Calculated properties

Calculations on a free-standing (001) film of 6 cation layers cut from polar orthorhombic (Pca21) HfO2 (polar axis c, with 1 × (O replaced by NH) on each face per 26 Å² cell, faces named by its polarization as cut) with r2SCAN+rVV10 (remark: not checked against measurements; the film left that phase as it relaxed, and what it became depends on the search; sensitive to the arrangement of H; the k-mesh can miss a band edge) yield an ionisation energy (polarization's positive face) of 5.70 eV, an ionisation energy (polarization's negative face) of 5.70 eV, an electron affinity (polarization's positive face) of 2.34 eV, an electron affinity (polarization's negative face) of 2.34 eV and a calculated band gap (counting any surface states) of 3.4 eV.
With one-shot HSE06 on r2SCAN+rVV10 orbitals and geometries, we obtain for a free-standing (-111) film of 8 cation layers cut from monoclinic (P21/c) ZrO2 (with 4 H2O taken up on each face per 44 Å² cell) (remark: not checked against measurements; some molecules are loosely bound and turn easily; sensitive to the arrangement of H; the k-mesh can miss a band edge) an ionisation energy (face with the higher vacuum level) of 6.36 eV, an ionisation energy (face with the lower vacuum level) of 6.31 eV, an electron affinity (face with the higher vacuum level) of 1.03 eV, an electron affinity (face with the lower vacuum level) of 0.97 eV and a calculated band gap (counting any surface states) of 5.3 eV.
Calculations on a free-standing (001) film of 6 cation layers cut from polar orthorhombic (Pca21) Hf0.5Zr0.5O2 (polar axis c, Hf and Zr in alternate planes, with 1 × (O replaced by NH) on each face per 26 Å² cell, faces named by its polarization as cut) with HSE06 on r2SCAN+rVV10 geometries (remark: not checked against measurements; the film left that phase as it relaxed, and what it became depends on the search; sensitive to the arrangement of H; the k-mesh can miss a band edge) yield an ionisation energy (polarization's positive face) of 6.32 eV, an ionisation energy (polarization's negative face) of 5.99 eV, an electron affinity (polarization's positive face) of 2.20 eV, an electron affinity (polarization's negative face) of 1.87 eV and a calculated band gap (counting any surface states) of 4.1 eV.